Calculated properties

NaHg2 (space group P6/mmm, hexagonal), (10-10) surface, 17.9 Å thick
functional: revPBE
DOS near EF (about ±0.2 eV): 0.372 states/eV per atom

B20 MnSi (space group P213, cubic), (001) surface, 6.8 Å thick
functional: PW91
DOS near EF (about ±0.2 eV): 0.592 states/eV per atom
spin polarization near EF: -34.97 %
highest spin magnetic moment among all atomic sites: 2.735 μB

PdNi2 (space group P-3m1, trigonal), (11-20) surface, 5.3 Å thick
functional: DFT (PBE)
DOS near EF (about ±0.2 eV): 1.859 states/eV per atom
spin polarization near EF: -83.05 %
highest spin magnetic moment among all atomic sites: 0.889 μB

Mo4ReS10 (space group Cm, monoclinic), sheet, 1-layer slab
functional: PBE+D3(BJ)
DOS near EF (about ±0.2 eV): 0.366 states/eV per atom

TiMoC (space group P3m1), (11-20) surface, 7.5 Å film
functional: DFT (PBEsol)
DOS near EF (about ±0.2 eV): 0.797 states/eV per atom

NiSb2 (space group Pnnm, orthorhombic), (010) surface, 9.6 Å thick
functional: r2SCAN meta-GGA
DOS near EF (about ±0.2 eV): 0.523 states/eV per atom

ZrTiSe4 (space group P2/m), sheet, 2 layers
functional: DFT-LDA
remark: doubtful
DOS near EF (about ±0.2 eV): 0.185 states/eV per atom

MoCo2B4 (space group Immm, orthorhombic), (001) surface, 12.4 Å thick
functional: r2SCAN meta-GGA
DOS near EF (about ±0.2 eV): 0.354 states/eV per atom

LaRuSi3 (space group I4mm, tetragonal)
functional: r2SCAN meta-GGA
DOS near EF (about ±0.2 eV): 0.356 states/eV per atom

TiAl (space group C2/m, monoclinic), (001) surface, 4.3 Å thick
functional: DFT-LDA
DOS near EF (about ±0.2 eV): 1.468 states/eV per atom

CdCrTe2 (space group R3m, rhombohedral), (010) surface, 8.9 Å thick
functional: DFT (PBEsol)
DOS near EF (about ±0.2 eV): 0.306 states/eV per atom
spin polarization near EF: 56.42 %
highest spin magnetic moment among all atomic sites: 3.254 μB

PdNiSi (space group P3m1, trigonal), (11-20) surface, 7.9 Å thick
functional: r2SCAN meta-GGA
DOS near EF (about ±0.2 eV): 0.555 states/eV per atom

Hf2ZrC3 (space group P-3m1), (10-10) surface, 11.4 Å film
functional: optB88-vdW
DOS near EF (about ±0.2 eV): 0.509 states/eV per atom

SrRu2As2 (space group I4/mmm, tetragonal), (100) surface, 8.3 Å thick
functional: DFT (PBE)
DOS near EF (about ±0.2 eV): 0.833 states/eV per atom

Ge5C3 (space group Cm, monoclinic)
functional: DFT (PBEsol)
DOS near EF (about ±0.2 eV): 0.122 states/eV per atom

Cu2Sb-type MnAlGe (space group P4/nmm, tetragonal), (100) surface, 3.8 Å thick
functional: DFT-LDA
DOS near EF (about ±0.2 eV): 0.875 states/eV per atom
spin polarization near EF: -26.98 %
highest spin magnetic moment among all atomic sites: 2.743 μB

MoReS4 (space group Cm, monoclinic), sheet, 1-layer slab
functional: DFT-LDA
DOS near EF (about ±0.2 eV): 0.507 states/eV per atom

NiCuAl (space group I4mm, tetragonal), (100) surface, 7.3 Å thick
functional: DFT-LDA
remark: doubtful
DOS near EF (about ±0.2 eV): 0.585 states/eV per atom

RuIr (space group R-3m, rhombohedral), (10-11) surface, 4.7 Å thick
functional: DFT (PBE)
DOS near EF (about ±0.2 eV): 1.606 states/eV per atom

CoPtSi2 (space group Pmc21, orthorhombic)
functional: DFT (PBE)
DOS near EF (about ±0.2 eV): 0.231 states/eV per atom

W2Mo, (001) film, ~14 Å thick
functional: DFT (PBE)
DOS near EF (about ±0.2 eV): 0.797 states/eV per atom

C40 TaSi2, (0001) surface, 10.9 Å thick
functional: DFT (PBEsol)
DOS near EF (about ±0.2 eV): 0.715 states/eV per atom

RbHg2 (space group Imma, orthorhombic)
functional: r2SCAN meta-GGA
DOS near EF (about ±0.2 eV): 0.551 states/eV per atom

NiAs-type VP, (10-10) surface, 8.0 Å thick
functional: DFT (PBEsol)
DOS near EF (about ±0.2 eV): 0.884 states/eV per atom